LAK on r2SCAN geometries run on amorphous InGaZnO4 (cooled at 270 K/ps), O atom (bonded to 3 In and 1 Zn; 3.04 Å from the defect) at an O vacancy holding two H (charge 0; as two H on metals; the missing O was bonded to 2 In, 1 Ga and 1 Zn; nearest metals Ga at 1.8 Å, In at 2.2 Å, In at 2.3 Å, Zn at 2.3 Å and In at 3.6 Å) (remark: such values missed their lab check; a learned potential made the glass) finished: nuclear quadrupole coupling constant C_Q of ¹⁷O = 3.26 MHz
DFT (LDA) run on polar orthorhombic (Pca21) Hf0.5Zr0.5O2 with Ge on 18.8% of the cation sites, stress-free, one quasi-random Hf13Zr13Ge6O64 cell, lowest unconstrained path found for polarization reversal in 32 formula units (remark: not checked against measurements; the polar phase is strongly distorted) finished: activation barrier for ferroelectric switching = 100.9 meV per formula unit
scalar-relativistic r2SCAN run on pair of neutral P and Cr atoms in vacuum, spin-polarized (unrestricted), lowest state found finished: spin-squared expectation value ⟨S²⟩ at 1.8 Å = 4.24, spin-squared expectation value ⟨S²⟩ at 2 Å = 4.77
DFT (LDA) run on Al/Nb co-doped tetragonal HfO2 (P42/nmc) with 6.25% Al and 6.25% Nb on the cation sites, εxx = εyy = 0% referred to the polar phase's (001) plane, this phase's own lowest-energy orientation, one SQS realization, Hf28Al2Nb2O64 (remark: not checked against measurements; the tetragonal cell is distorted, and is tetragonal only on average) finished: calculated band gap (counting any defect levels) = 3.2 eV
DFT (r2SCAN) run on In-doped 4H-SiC (P6₃mc, 1.0×10²¹ cm⁻³, 2.08% of C sites substituted), neutral dopant in a periodic supercell, hexagonal site with 4 Si neighbors, undoped r2SCAN lattice parameters, 3m site symmetry, without SOC (remark: not checked against measurements; another form is close in energy, and other methods may prefer it) finished: calculated mean energy of the second-lowest minority-spin In p level in the gap (above the valence band edge) = 1.71 eV, calculated bottom of the second-lowest minority-spin In p level in the gap (above the valence band edge) = 1.60 eV, calculated top of the second-lowest minority-spin In p level in the gap (above the valence band edge) = 1.79 eV, filling of the second-lowest minority-spin In p level in the gap = 50 %, share on In of the second-lowest minority-spin In p level in the gap = 32 %
CCSD(T)//ωB97X-D3(BJ) run on the gas-phase dissociative electron attachment e⁻ + nHexNH2 → CH3CH2CH2CH2CH2 + CH2NH2⁻, parent molecule: hexylamine (remark: not checked against measurements) finished: thermodynamic threshold energy at 0 K = 3.99 eV
HSE06 on r2SCAN+rVV10 geometries run on substrate-free HfO2 film with a thickness of 4 cation layers, cut parallel to the (001) plane of the polar Pca21 crystal, polar axis along c, 2 H2O adsorbed on each surface per 26 Å² cell (remark: this method missed its lab check; it may have no barrier to the lower form; sensitive to the arrangement of H; only metastable; the k-mesh can miss a band edge) finished: depth of the bulk valence band maximum below the vacuum level of the positive polar face = 5.22 eV, ionization energy from the bulk VBM at the negative polar surface = 6.02 eV
RPBE ΔSCF on r2SCAN+rVV10 geometries run on bare NiAl(110), F atom (bonded to W; F-W 1.88 Å) of intact adsorbed WF6, coverage 1.08 per nm² (remark: not checked against measurements; partly dissociated, with a bond stretched by over 18%; may be in another magnetic state; at best metastable, as a reacted form is lower) finished: F 1s core-level shift (CLS) from F bound to W in gas-phase WF6 after conversion to the vacuum scale by adding the adsorbate-free surface's work function = -4.68 eV
HISS run on oxygen vacancy in amorphous indium–zinc oxide (In:Zn atomic ratio 1:2), Fermi energy at EC, chemical potential set by ½O2 (remark: a learned potential made the glass; not checked against measurements; some of its traps are shallow in r2SCAN, and may ionise in a larger cell) finished: std. dev. of formation energy over sites, q = 0 = 0.38 eV
DFT (LDA) run on superlattice of alternating (001) layers of rock-salt SrO and BaO, 1/1 cation-layer repeat, stress σ = 0, SG P4mm, axes apc ≤ bpc (remark: not checked against measurements) finished: cell length a = 5.240 Å, cell parameter along the b axis = 5.240 Å, cell length c = 5.354 Å, cell volume divided by the number of formula units = 36.74 Å^3
r2SCAN+rVV10 run on a free-standing (101) film of 5 cation layers cut from tetragonal (P42/nmc) Hf0.5Zr0.5O2, indexed on a 3.6 × 3.6 × 5.2 Å cell, Hf and Zr in alternate planes, with 5 H2O taken up on each face per 45 Å² cell (remark: not checked against measurements; some molecules are loosely bound and turn easily; sensitive to the arrangement of H) finished: average bond length d of OH with 3 cation neighbors on the lower-vacuum-level side = 2.35 Å, average Bader charge q(OH) at sites with 3 nearest-neighbour cations on the face of lower vacuum level = -0.71 e, mean Bader charge of H2O bound to no cations (at the face with the lower vacuum level) = -0.01 e, mean d(cation–H2O) for H2O bonded to 1 cation on the face with lower E_vac = 2.47 Å, average Bader charge of H2O bonded to 1 cation on the surface with the lower vacuum level = -0.02 e
r2SCAN on r2SCAN+rVV10 geometries run on SiO2 (amorphous, dried, strained and exposed Si, free OH: 1.4/nm²), surface Si atom (bonded to H and 3 O; 1.3 Å below the adsorbate-free surface's top heavy atom) beside reacted SiHCl3 (split into Cl3Si (on O) and H (on Si)), coverage 0.69 × 10¹⁴ cm⁻² (remark: one small patch, and a learned potential made the glass; the surface is metastable, as it has a lower form; other products may be lower) finished: initial-state Bader charge of Si (no core hole) = 3.10 e, Bader charge of Si with the core hole (hole charge included) = 3.01 e
r2SCAN+rVV10 run on adsorption system of Co(CO)3(NO) on hydroxylated Al2O3(0001) (α phase), 15.3 bridging OH nm^-2, molecular adsorption, coverage 0.73 nm⁻² finished: energy cost of deforming the surface to its adsorbed geometry = 0.01 eV, deformation energy of the adsorbate = 0.02 eV, interaction energy of the strained adsorbate and surface in the distortion/interaction analysis = -0.54 eV, nonlocal dispersion contribution to the adsorption energy = -0.32 eV
rev-vdW-DF2//r2SCAN+rVV10 run on Cl/AlN(10-10) with 4.3 Cl atoms nm⁻² adsorbed on the originally clean surface, reaction Cl(g) → Cl(surface), 0.93 nm^2 surface supercell (remark: not checked against measurements; a rebuilt layer, which a real surface needn't reach) finished: average reaction energy from zero to this coverage = -3.29 eV
r2SCAN + T-matrix and Boltzmann transport run on zinc-blende Ge0.5Si0.5 [F-43m], substitutional S impurity at the Ge site, ordered structure, charge state +1, 1 unpaired electron, free-carrier scattering neglected, defect concentration 1 × 10²⁰ cm⁻³ (remark: this method missed its lab check on dopants that give free carriers; leaves out scattering by the defect's spin or reorientation; rough, as its electronic state depends on the k-points; the real, disordered material conducts heat much less well; its structure depends on the supercell's size) finished: phonon thermal conductivity kph at room temperature for a Casimir length of 20 nm = 7.86 W m⁻¹ K⁻¹, phonon thermal conductivity kph at room temperature for a Casimir length of 100 nm = 15.8 W m⁻¹ K⁻¹, phonon thermal conductivity kph at room temperature for a Casimir length of 1000 nm = 27.6 W m⁻¹ K⁻¹
ωB97M-V//r2SCAN+rVV10 run on InP(001) 2×2 surface under H coverage, reaction Ga(C2H5)3(g) + H* → Ga(C2H5)2* + C2H6(g) (exchange with a surface group; the molecule's C atom bonds to the surface group's H atom, and the rest of the molecule stays on the surface) at a surface P atom, one H adsorbed on each dimer, 1.39 nm² slab cell (remark: not checked against measurements; includes a rearrangement after desorption) finished: energy needed to release the adsorbed product into the gas phase = -0.05 eV